Simulation summary

Calculations on the reaction [CH3O3S]* + Ru(tmm)(CO)3 → [CH3O3S]Ru(tmm)(CO)2* + CO (Ru(tmm)(CO)3 = tricarbonyl(trimethylenemethane)ruthenium) at a full inhibitor layer of methanesulfonic acid (bound by MeSO3H + OH* → CH3SO3* + H2O; 3.4 per nm²), less one molecule per cell, on amorphous SiO2 film surface with an areal OH density of 4.1/nm² (1.45 nm² cell, gas at 10 Pa) with transition-state theory on rev-vdW-DF2//r²SCAN+rVV10 (remark: not checked against measurements; an unconfirmed saddle; one patch of a glass that a learned potential made; the slab has a lower form; with estimated vibrations) yield a log10 of the net rate per site in s⁻¹, ignoring competing reactions (150 °C) of -17.5, a log10 of the net rate per site in s⁻¹, ignoring competing reactions (250 °C) of -14.5 and a log10 of the net rate per site in s⁻¹, ignoring competing reactions (350 °C) of -12.4.